Computed values

At the r²SCAN+rVV10 level, the band of the antisymmetric N-H stretch of weakly hydrogen-bonded NH2 bonded to Si (2 modes per cell) at the reacting site after the step N-H* + HfBr4 → N-HfBr3* + HBr on β-Si3N4(0001) with 6.0 NH2 and 6.0 NH per nm² (1.5 nm² cell) (remark: such values missed their lab check in r2SCAN+rVV10; the product may have lower forms) shows a harmonic wavenumber (intensity-weighted mean) of 3574 cm-1 and a harmonic wavenumber with D in place of H of 2631 cm-1.

At the PBEsol level, the band of the rock of CH3 bonded to N (the highest in wavenumber of 3 such; one mode per cell) at the reacting site after the step SiMe3(NMe2) → SiMe3* + NMe2* on adsorbate-free GaN(101̄0) (cell area 1.0 nm²) (remark: the product may have lower forms) shows a harmonic wavenumber of 1214 cm-1.

At the PBEsol at r²SCAN's lattice level, interstitial P in zinc-blende GaP (F-43m) (charge 0, Cs symmetry, local vibrational mode: the highest of 3 found about its light atoms, mainly a stretch of P-P) shows a harmonic wavenumber (64-site cell, one k-point) of 510 cm-1.

According to r²SCAN+rVV10, the band of the N-C stretch of CH2 bonded to C and N (mixed with the N-C stretch of CH3 bonded to N; the higher in wavenumber of 2 such; 3 modes per cell) at the reacting site after the step Si-H* + Hf(NEtMe)4 → Si-Hf(NEtMe)3* + HNEtMe on H/Si₀.₅Ge₀.₅(100)-(2×1) with two H per dimer (one on each atom) (cell area 1.2 nm²) (remark: one random arrangement of the alloy; the product may have lower forms) has a harmonic wavenumber (intensity-weighted mean) of 1181 cm-1.